Simulation summary

Crystal	Symmetry	Theory	Remark	Calculated intrusion of empty surface bands into the bulk gap [eV]	Calculated intrusion of filled surface bands into the bulk gap [eV]	Calculated total extent of surface states into the band gap [eV]
orthorhombic CdCu2Se4Si	Pmn2_1	a search for surface states (r2SCAN+rVV10)	-	0.00	0.00	0.00
cubic Ba2O6PbU	Fm-3m	a search for surface states (r2SCAN+rVV10)	-	0.05	0.13	0.18
CuGa2AsSe2	I-4m2	a search for surface states (r2SCAN+rVV10)	-	0.00	0.00	0.00
tetragonal Ga2MgN4Si	I-42m	a search for surface states (r2SCAN+rVV10)	may differ on a face or cut of like energy	0.35	0.45	0.80
spinel Al2CdSe4	-	a search for surface states (r2SCAN+rVV10)	may differ on a face or cut of like energy	0.00	0.84	0.84
trigonal Ba8Nb4O24Ti3	P3m1	a search for surface states (r2SCAN)	a learned potential puts a cut that couldn't be used 0.31 J/m² lower	0.00	0.19	0.19
trigonal AlAsO4	P3_121	a search for surface states (r2SCAN)	-	0.21	0.20	0.41
anti-Ruddlesden-Popper Ca4OP2	-	a search for surface states (r2SCAN)	-	0.00	0.12	0.12